Computed values

Formula; Space group; System; Functional; Quadrupole coupling eQVzz/h of ¹⁷O [MHz]; Net spin on the atom (in its Voronoi cell) [electrons]
theta-Al2O3; C2/m; N-Hf pair (NO–HfAl), charge -1, spin 1/2, on the Al site with 6 O at a mean 1.93 Å and the O site with 4 Al at a mean 1.93 Å, about Cs symmetry, nucleus: O with 2 Al at 1.75 to 1.80 Å and 1 Hf at 2.04 Å, 2.04 Å from the atom with the most spin, mean of 2 alike; r2SCAN on HSE06 geometries; -1.50; 0.077
monoclinic HfO2; -; Zr-Ti pair (ZrHf–TiHf), charge -2, spin 1, about C1 symmetry, nucleus: O with 1 Zr at 1.96 Å, 1 Hf at 2.05 Å and 1 Ti at 2.14 Å, 2.14 Å from the atom with the most spin; r2SCAN on HSE06 geometries; -0.53; 0.038